According to PBEsol at r2SCAN's lattice, a defect pair of H in an interstitial position and the O self-interstitial in m-zirconium dioxide (charge -1, C1 symmetry) has a d(H···O) from the defect H to the closest acceptor it faces of 1.929 Å and an O-H bond distance at the defect site of 0.982 Å.